compound & symmetry & system & functional & remark & result \\
\hline
CaB$_2$C$_2$ & I4/mcm & (100) face, 10.7-Å-thick slab & revTPSS & - & electron affinity 3.77 eV \\
α′-InAg$_3$ & Pm$\bar{3}$m & (311) face, 5.0-Å-thick slab & WC & doubtful: it includes the strain energy of another functional's geometry & surface energy 1.07 J/m2 \\
Sn$_3$YLa$_4$ & I4/mcm & - & PET-OMAD-S (machine-learned potential) & - & volume 29.7 Å³/atom \\
Zn$_5$Co$_6$Hf & - & film, in (010) orientation,, approximately 12 Å thick, {110} in cubic notation & HISS & doubtful: a missing or small moment may come from starting with too little spin, or none & work function 4.63 eV \\